{"compound": "NbVB4", "space_group": "P6/mmm", "method": "DFT (r2SCAN)", "absorption of a small sphere in water (400 to 700 nm) [μm²/μm³]": 21, "absorption of a small sphere in water (700 to 1350 nm) [μm²/μm³]": 3.0}
{"compound": "Ca2Sc2Bi2S", "space_group": "#139", "method": "r2SCAN+rVV10", "absorption of a small sphere in water (400 to 700 nm) [μm²/μm³]": 12, "absorption of a small sphere in water (700 to 1350 nm) [μm²/μm³]": 8.0}
{"compound": "L12 PdCu3", "method": "DFT (r2SCAN)", "absorption of a small sphere in water (400 to 700 nm) [μm²/μm³]": 20, "absorption of a small sphere in water (700 to 1350 nm) [μm²/μm³]": 4.9}
{"compound": "Ca2Ir4ZnAs3", "space_group": "#115", "method": "DFT (r2SCAN)", "absorption of a small sphere in water (400 to 700 nm) [μm²/μm³]": 18, "absorption of a small sphere in water (700 to 1350 nm) [μm²/μm³]": 4.9}
{"compound": "antiperovskite PdCu3N", "method": "DFT (r2SCAN)", "absorption of a small sphere in water (400 to 700 nm) [μm²/μm³]": 9.6, "absorption of a small sphere in water (700 to 1350 nm) [μm²/μm³]": 2.4}
{"compound": "Sc2Si", "space_group": "#189", "method": "DFT (r2SCAN)", "absorption of a small sphere in water (400 to 700 nm) [μm²/μm³]": 15, "absorption of a small sphere in water (700 to 1350 nm) [μm²/μm³]": 4.5}
{"compound": "La2HfRh3As4", "space_group": "#115", "method": "DFT (r2SCAN)", "absorption of a small sphere in water (400 to 700 nm) [μm²/μm³]": 14, "absorption of a small sphere in water (700 to 1350 nm) [μm²/μm³]": 6.3}
{"compound": "Y2NiPt2", "space_group": "#71", "method": "DFT (r2SCAN)", "absorption of a small sphere in water (400 to 700 nm) [μm²/μm³]": 18, "absorption of a small sphere in water (700 to 1350 nm) [μm²/μm³]": 5.4}
{"compound": "ErHg3", "space_group": "P63/mmc", "method": "DFT (r2SCAN)", "absorption of a small sphere in water (400 to 700 nm) [μm²/μm³]": 20, "absorption of a small sphere in water (700 to 1350 nm) [μm²/μm³]": 3.1}
{"compound": "In2Ga7", "space_group": "#162", "method": "DFT (r2SCAN)", "absorption of a small sphere in water (400 to 700 nm) [μm²/μm³]": 5.0, "absorption of a small sphere in water (700 to 1350 nm) [μm²/μm³]": 1.9}
{"compound": "Pd8In2Bi", "space_group": "#123", "method": "DFT (r2SCAN)", "absorption of a small sphere in water (400 to 700 nm) [μm²/μm³]": 18, "absorption of a small sphere in water (700 to 1350 nm) [μm²/μm³]": 3.3}
{"compound": "Mg2Ir2Al", "space_group": "#71", "method": "DFT (r2SCAN)", "absorption of a small sphere in water (400 to 700 nm) [μm²/μm³]": 19, "absorption of a small sphere in water (700 to 1350 nm) [μm²/μm³]": 5.5}